First-principles data

## rhombohedral ZnAl [R-3m]
HSE06 results
density of states within about 0.2 eV of the Fermi energy: 0.257 states/eV per atom